With DFT-r2SCAN, we obtain for a carbon–carbon defect pair (C_O–C_O) in corundum (aluminum(III) oxide) (charge 0, C1 symmetry, atom: the other of the defect's two C, with 1 C and 4 Al as neighbours) an on-site force constant (stiffest axis, with all other atoms held) of 36.9 eV/Å², an on-site force constant (middle axis, with all other atoms held) of 25.0 eV/Å² and an on-site force constant (softest axis, with all other atoms held) of 13.9 eV/Å².

With harmonic transition-state theory on RPBE//rev-vdW-DF2, we obtain for the formation of ScCl2* and Cl* from adsorbed ScCl3 on (010)-oriented ScSi with Sc/Si surface termination (Miller indices for c < a < b) a log10 of the forward rate constant in s⁻¹ (200 °C) of 5.1, a log10 of the forward rate constant in s⁻¹ (300 °C) of 6.5, a log10 of the forward rate constant in s⁻¹ (400 °C) of 7.4, a log10 of the backward rate constant in s⁻¹ (300 °C, per site at unit coverages) of 10.3 and a log10 of the reaction probability per collision from the gas (300 °C) of 0.0.

Calculations on an O atom (bonded to 4 In; 3.34 Å from the defect) at an O vacancy holding one H (charge -1; as H on metal; the missing O was bonded to 1 In, 1 Ga and 1 Zn; nearest metals Zn at 1.5 Å, Ga at 1.8 Å, In at 2.0 Å, Ga at 2.7 Å and Zn at 3.5 Å) in a-In–Ga–Zn–O with cation ratio In:Ga:Zn = 2:1:1 with LAK on r2SCAN geometries (remark: such values missed their lab check; a learned potential made the glass; the structure isn't a minimum in HSE06; it may ionize in a larger cell; metals trap two of the electrons, and in HSE06 such forms are almost never as stable as charge +1) yield a quadrupole coupling C_Q of ¹⁷O of -0.97 MHz.

With HSE06 + transition-state theory with r2SCAN prefactors, we obtain for oxygen vacancy point defect in non-crystalline In2O3 (mean over samples) (remark: a learned potential made the glass; not checked against measurements; some of HISS's saddles weren't converged) a log10 of the defect's diffusivity in cm²/s (charge +2, at 100 °C) of -17.4 and a log10 of the defect's diffusivity in cm²/s (charge +2, at 200 °C) of -13.9.

With r2SCAN+rVV10, we obtain for a Ni atom (in C10H9Ni; bonded to 4 C, and to 4 Mo of the surface) of reacted NiCp2 (split into C10H9Ni (on Mo) and H (on Mo)) on bare Mo(110) (coverage 0.89 per nm²) (remark: other products may be lower) a shortest bond length Ni-C of 1.99 Å, a longest bond length Ni-C of 2.09 Å, a shortest bond length Ni-Mo (to the surface) of 2.40 Å, a longest bond length Ni-Mo (to the surface) of 2.78 Å and a height above the adsorbate-free surface's top heavy atom of 1.8 Å.

With DFT-r2SCAN, we obtain for an In atom (bonded to 5 O; to 6 O without the defect; 2.45 Å from the defect) at an O vacancy holding one H (charge +1; as H on metal; the missing O was bonded to 2 In and 1 Ga; nearest metals In at 1.9 Å, Ga at 2.0 Å, In at 2.5 Å, In at 3.4 Å and In at 3.4 Å) in a-InGaO (In:Ga = 2:1) (remark: such values missed their lab check, which had only other elements; a learned potential made the glass) a quadrupole coupling C_Q of ¹¹⁵In of 294 MHz and a field-gradient asymmetry η of 0.81.

Calculations on acetic acid adsorbed on AlN(10-10), with one NH2 on each top Al and one H on each top N (coverage 1.08 per nm², reacted: split into C2H3O2 (unbound) and H (on N), 1 O-H bond opened) with r2SCAN+rVV10 (remark: not checked against measurements; other products may be lower) yield a reactive adsorption energy from the gas (negative if exothermic) of -1.25 eV.

Calculations on N on Si's site with added H near the interface of SiO2 on Si0.75Ge0.25(001) strained to Si (in the Si0.75Ge0.25, 2.4 Å away from interface 1) with DFT-HSE06 (remark: one site in one model; includes a wider rearrangement of the stack; not checked against measurements) yield a binding energy (positive if bound) relative to interstitial H 8.3 Å into the Si0.75Ge0.25 (Fermi level at the VBM of Si0.75Ge0.25) of 1.29 eV, a binding energy (positive if bound) relative to interstitial H 8.3 Å into the Si0.75Ge0.25 (Fermi level at mid-gap of Si0.75Ge0.25) of 1.74 eV and a binding energy (positive if bound) relative to interstitial H 8.3 Å into the Si0.75Ge0.25 (Fermi level at the CBM of Si0.75Ge0.25) of 1.24 eV.

Calculations on nitrogen in an interstitial position in cubic indium monophosphide in F-43m (atoms exchanged with reservoirs of the pure elements) with DFT-HSE06 (remark: a lower state may be missing; not checked against measurements) yield a formation energy with Fermi level at valence band top (charge +2) of 2.19 eV.

Calculations on Rh(100) with adsorbed Al(CH3)3Cl with RPBE//rev-vdW-DF2 (remark: the same calculation in rev-vdW-DF2 missed its lab check) yield a formation energy (against Al(s), CH4(g), HCl(g) and H2(g)) of 1.06 eV.

Calculations on an O atom (neighbours Ga at 1.82 Å (which has 4 O), Zn at 2.01 Å (4 O), In at 2.28 Å (5 O), In at 2.46 Å (6 O); 3.28 Å from the defect) at an O vacancy (charge +2; the missing O was bonded to 3 In; nearest metals In at 2.3 Å, In at 2.4 Å, In at 2.5 Å, Zn at 3.2 Å and In at 3.4 Å) in a-In–Ga–Zn–O with cation ratio In:Ga:Zn = 2:1:2 (spectrum broadened by 1 eV, photon energies calibrated using the experimental ZnO peak) with LAK with a full core hole on r2SCAN geometries (remark: not checked against measurements; a learned potential made the glass; includes a lasting rearrangement of the glass) yield a peak cross-section of the O K-edge absorption (1st of 2 peaks) of 1.15 Mb and a peak cross-section of the O K-edge absorption (2nd of 2 peaks) of 0.68 Mb.

Calculations on La on Zr's site next to Y on Zr's site in ZrSiO4 in I41/amd (charge 0, spin 1, about C1 symmetry, nucleus: Zr with 8 O at 2.05 to 2.30 Å, 2.12 Å from the atom with the most spin) with PBEsol on HSE06 geometries (remark: the defect's images may have set the spin's place; the isotropic part lacks core polarization) yield an axial ⁹¹Zr hyperfine coupling b (A∥ = a + 2b) of 0.19 MHz.

With DFT-r2SCAN, we obtain for Mn substituting for Ti at the coincidence interface of C54 TiSi2(001) with Ti-terminated TiN(111) (area per solute 1.38 nm², commensurate at 7:19 surface cells, twist angle of 4.2°, in-plane strains of -3.1% and -3.6% in TiN, lattice axes labelled a < b < c) (remark: not checked against measurements; an idealized interface, with no sites tried inside the TiN; the host has moments that may be an artifact; the interface was relaxed in a higher electronic state; the conductor would break within itself first) a free-surface segregation energy from a substitutional site in bulk TiSi2 (negative if bound) (solute on the TiSi2 fracture surface) of -1.00 eV.

Calculations on zinc-blende-type AlN alloyed with Be and Ge at cation fractions of 8.33% and 8.33%, respectively (cell and ions relaxed to zero stress, single Al40Be4Ge4N48 SQS cell) with HSE06 on r2SCAN+rVV10 geometries (remark: not checked against measurements) yield a highest filled level relative to the wurtzite phase's (aligned at the anions) of 0.01 eV and a lowest empty level relative to the wurtzite phase's (aligned at the anions) of -0.73 eV.

With LAK on r2SCAN geometries, we obtain for an O atom (bonded to 2 In and 1 Ga; 3.62 Å from the defect) at interstitial H (charge +1; as a hydroxyl; nearest metals In at 2.7 Å, In at 2.7 Å, In at 2.8 Å, Ga at 3.1 Å and In at 3.5 Å) in a-InGaO (In:Ga = 3:1) (remark: such values missed their lab check; a learned potential made the glass) a quadrupole coupling C_Q of ¹⁷O of 4.35 MHz.

With rev-vdW-DF2, we obtain for N2O* dissociation to NO* + N* on C2H5/Ru(0001) with 4.9 C2H5 species/nm² (lateral cell area: 1.02 nm²) (remark: this method missed its lab check on clean surfaces' barriers; the layer has a lower arrangement that the search missed; the layer rearranges into a higher form than its reference, and a lower one may exist; the search may have missed a lower arrangement of the layer; any barrier to entering the layer is left out) an energy of the transition state relative to the gas-phase reactant of -1.13 eV.

With ωB97X-D3(BJ), we obtain for the gas-phase ligand exchange AlH(CH3CH(CH3)O)(CH3) + AlH3 → AlH2(CH3CH(CH3)O) + AlH2(CH3) a Al-C distance (reacting bond in the first reactant) of 1.94 Å, a Al-C Mayer bond order (reacting bond in the first reactant) of 1.09, a Hirshfeld charge on the Al in the first reactant of 0.58 e, a Al-H distance (reacting bond in the second reactant) of 1.59 Å, a Al-H Mayer bond order (reacting bond in the second reactant) of 0.95 and a Hirshfeld charge on the Al in the second reactant of 0.49 e.

Calculations on brittle cleavage parallel to the (0001) crystallographic plane of rhombohedral Ga2O3 (gallium sesquioxide) in R-3c (α-Al2O3 structure type, two gallium-terminated surfaces, bulk layer spacing 0.60 Å at the cut) with PBEsol on rescaled r2SCAN geometries (remark: not checked against measurements) yield a relaxed work of separation (both faces together, in the 1×1 cell) of 2.21 J/m², a rigid work of separation (both faces together, unrelaxed) of 4.97 J/m² and a peak traction (in rigid separation, estimated at r2SCAN's peak opening) of 36.0 GPa.

With RPBE//r2SCAN+rVV10, we obtain for the etch step (*Si)2(*SiCl)SiCl + Cl(g) → (*Si)(*SiCl)SiCl2 + *Si• (Cl• breaking the Si-Si back bond; biaxially strained by -2%) on mono-Cl-terminated Si(100)-(2×1) (one Cl bonded to each dimer atom) (A = 1.14 nm² per surface cell) (remark: r2SCAN+rVV10 missed its lab check on barriers; a barrierless path may exist; a lower path may exist; its electronic state is in doubt; semilocal DFT tends to lower or remove radicals' barriers; the saddle may be that of another motion) a reverse barrier (from an intermediate) of 1.10 eV.

With optB88-vdW//rev-vdW-DF2, we obtain for N2H4* → NH2NH* + H* on acac-precovered Ir(111) (1.9 acac/nm²) (1.61 nm² cell, acac: acetylacetonate) (remark: the same calculation in rev-vdW-DF2 missed its lab check on clean surfaces' barriers; any barrier to entering the layer is left out) an energy of the transition state relative to the gas-phase reactant of -0.85 eV.

With DFT-HSE06, we obtain for Mg on Zr's site next to N on O's site in monoclinic ZrO2 in P21/c (in its lowest form at each charge) (remark: the supercell may bias an open shell's anisotropy; its two charges lie on unlike sites or axes; not checked against measurements) a transition level above the valence band top at a hydrostatic volume change of -1.5% (+1/0) of 2.356 eV, a transition level above the valence band top at a hydrostatic volume change of +1.5% (+1/0) of 2.447 eV, a transition level above the valence band top at +2% biaxial strain in the (001) plane (+1/0) of 2.625 eV, a transition level above the valence band top at -1% strain under uniaxial stress along [100] (+1/0) of 2.353 eV and a transition level above the valence band top at +1% strain under uniaxial stress along [100] (+1/0) of 2.436 eV.

Calculations on the etch step (*O)2SiF2 + Cl(g) → (*O)SiClF2 + *O• (Cl• breaking the Si-O back bond, from the Si side; once the site has reacted with 1 HF) on α-cristobalite SiO2(101) with 4.9 F per nm² (1.63 nm² cell) with r2SCAN+rVV10 yield a Si-Cl distance at the transition state (a bond that the reaction forms) of 2.07 Å, a Si-O distance at the transition state (a bond that the reaction breaks) of 2.05 Å and a lower bound on the transition state's imaginary frequency of 216 cm-1.

Calculations on a Zn atom (bonded to 5 O; to 4 O without the defect; 3.85 Å from the defect) at interstitial H (charge -1; as H on metal; nearest metals Zn at 1.6 Å, Zn at 1.6 Å, Ga at 2.7 Å, Ga at 3.0 Å and Ga at 3.4 Å) in a-GaZnO (Ga:Zn = 1:1) with DFT-r2SCAN (remark: not checked against measurements; a learned potential made the glass; usually not the lowest form at this charge; includes a lasting rearrangement of the glass; without the cell's charged background, about 0.2 eV higher per unit of positive charge; with the core hole its sign may differ) yield an initial-state Zn 1s binding-energy shift (relative to its element's mean in the defect-free film) of 0.45 eV and an initial-state Zn 1s binding-energy shift (relative to the same atom without the defect) of 0.32 eV.

Calculations on the transition-state structure for S diffusing into Al3Ta(110) (Al termination) (S coverage 1.4 nm⁻², path between the lowest-energy surface site and the lowest-energy site at 2.15–5 Å depth) with rev-vdW-DF2 (remark: the saddle leads to a state with a displaced host atom) yield a vibrational frequency of S in the fixed host (lower of two modes across the path) of 302 cm⁻¹ and a vibrational frequency of S in the fixed host (higher of two modes across the path) of 343 cm⁻¹.